DFT results

According to DFT-r2SCAN, a Re dopant on an Al site in PtAl2 [Fm-3m, cubic] has a Bader charge of Re of 0.21 e, a magnetic moment of Re of 0 μB, a relaxation volume of 0.3 Å³, a shortest Re-Pt distance of 2.55 Å and a shortest Re-Al distance of 2.94 Å.
According to DFT-r2SCAN, interstitial Re in amorphous Ni55W45 (initially placed in the largest voids and relaxed, averaged over sites) (remark: a learned potential made the glass) has a Bader charge of Re (at the easiest hop's saddle) of -0.30 e, a Bader volume of Re (at the easiest hop's saddle) of 16.3 Å³, a magnetic moment of Re (at the easiest hop's saddle) of 0 μB and a distance from Re to its nearest atom (at the easiest hop's saddle) of 2.35 Å.
According to DFT-r2SCAN, a Re dopant on an Al site in Ru2Al3 [I4/mmm, tetragonal] (energetically preferred site among the inequivalent ones) has a Bader charge of Re of 0.14 e, a magnetic moment of Re of 0 μB, a relaxation volume of 1.9 Å³, a shortest Re-Ru distance of 2.62 Å and a shortest Re-Al distance of 2.84 Å.
At the DFT-r2SCAN level, Re_i migration in TiTaN2 [I4_1/amd, tetragonal] (ordered alloy) shows a Bader charge of Re (in the lowest state) of 0.00 e, a magnetic moment of Re (in the lowest state) of 0 μB, a relaxation volume (in the lowest state) of 24.7 Å³, a shortest Re-N distance (in the lowest state) of 2.01 Å, a shortest Re-Ti distance (in the lowest state) of 2.24 Å and a shortest Re-Ta distance (in the lowest state) of 2.54 Å.
At the DFT-r2SCAN level, an extra Re atom in amorphous Ir45Ta55 (relaxed from the largest voids, mean over sites) (remark: a learned potential made the glass) shows a Bader charge of Re (at the easiest hop's saddle) of -0.57 e, a Bader volume of Re (at the easiest hop's saddle) of 17.9 Å³, a magnetic moment of Re (at the easiest hop's saddle) of 0 μB and a distance from Re to its nearest atom (at the easiest hop's saddle) of 2.49 Å.
At the DFT-r2SCAN level, Re substituting for W in amorphous W64B20N16 (site average) (remark: a learned potential made the glass) shows a Bader charge of Re of 0.01 e, a Bader volume of Re of 15.4 Å³, a magnetic moment of Re of 0 μB and a distance from Re to its nearest atom of 2.10 Å.
According to DFT-r2SCAN, Re on Mo's site in Mo2C [Pbcn] has a Bader charge of Re of 0.34 e, a magnetic moment of Re of 0 μB, a relaxation volume of -1.1 Å³ and a shortest Re-C distance of 2.08 Å.
According to DFT-r2SCAN, a Re dopant on a Sc site in ScAl [Pm-3m, cubic] has a Bader charge of Re of -3.41 e, a magnetic moment of Re of 0 μB, a relaxation volume of -5.5 Å³, a shortest Re-Al distance of 2.50 Å and a shortest Re-Sc distance of 2.91 Å.